First-principles data

[PBE0-D3(BJ)] gaseous InCl2(NMe2): dipole moment = 2.83 D, HOMO energy = -6.68 eV, calculated HOMO-LUMO gap = 4.63 eV, zero-point energy = 219.4 kJ/mol, standard entropy at 298 K = 408 J/(mol K), harmonic wavenumber of the strongest infrared band = 2982 cm-1
[rev-vdW-DF2] Ti(C6H6)2 on the silicon-terminated (021) surface of C49-phase TiSi2 (lattice parameters a < c < b): zero-point energy change on adsorption = 0.05 eV, net Bader charge on the adsorbate = 0.36 e, work function change on adsorption (one adsorbate per 1.9 nm²) = -1.11 eV, highest harmonic wavenumber of the adsorbate = 3131 cm-1
[r2SCAN meta-GGA] diamond cubic Si (Fd-3m), B on Si's site next to S on Si's site, charge 0, C3v symmetry, atom: the defect's S, with 3 Si as neighbours: single-atom (Einstein) wavenumber (stiffest axis, with all other atoms held) = 272 cm-1, single-atom (Einstein) wavenumber (middle axis, with all other atoms held) = 267 cm-1, single-atom (Einstein) wavenumber (softest axis, with all other atoms held) = 194 cm-1
[HSE06 on r2SCAN geometries] amorphous InGaZnO4 (cooled at 270 K/ps), O atom (neighbours Ga at 1.84 Å (which has 3 O), Ga at 1.89 Å (4 O), In at 2.19 Å (5 O); 2.79 Å from the defect) at an O vacancy (charge +1; the missing O was bonded to 1 In, 1 Ga and 2 Zn; nearest metals Ga at 1.8 Å, In at 2.1 Å, Zn at 2.3 Å, Zn at 2.5 Å and In at 3.6 Å) (remark: not checked against measurements; a learned potential made the glass; this form is never the stable one in HSE06): isotropic ¹⁷O hyperfine coupling = -61.8 MHz, principal ¹⁷O hyperfine value (smallest in size) = -53.2 MHz, principal ¹⁷O hyperfine value (middle in size) = -53.8 MHz, principal ¹⁷O hyperfine value (largest in size) = -78.4 MHz
[r2SCAN meta-GGA] wurtzite-type AlN with indium substituted on 16.7% of the cation sites, fully relaxed, single Al40In8N48 SQS, single domain (remark: the same calculation in r2SCAN+rVV10 missed its lab check): piezoelectric constant d33 = 4.9 pm/V, piezoelectric constant d31 = -2.2 pm/V, piezoelectric constant d15 = -3.2 pm/V, piezoelectric constant d33,f of a clamped film (along c) = 3.67 pm/V
[ωB97M-V//ωB97X-D3(BJ)] gas-phase dissociative ionization e⁻ + BBr3(PMe3) → BBr3 + PMe3⁺ + 2 e⁻ (remark: not checked against measurements): thermochemical threshold energy at 0 K = 9.31 eV
[r2SCAN+rVV10] amorphous Al2O3 with 7.2 OH/nm², reaction Zr(NMe2)4 → Zr(NMe2)3* + NMe2* (Zr(NMe2)4 = tetrakis(dimethylamido)zirconium), 1.11 nm² supercell (remark: this method missed its lab check on barriers; crowded by its periodic images; one patch of a glass that a learned potential made; other bonds change too; the saddle may be that of another motion; the slab has a lower form): transition-state energy (relative to the separated reactants) = -1.12 eV
[rev-vdW-DF2] bare AlN(10-10), band of the Si-N stretch of N bonded to three Al and Si (mixed with the skeletal bend at Al bonded to four N; one mode per cell) at the reacting site after the step SiMe3(NMe2) → SiMe3* + NMe2*, cell area 0.9 nm² (remark: not checked against measurements; the product may have lower forms): infrared intensity (per cell, field normal to the surface) = 37 km/mol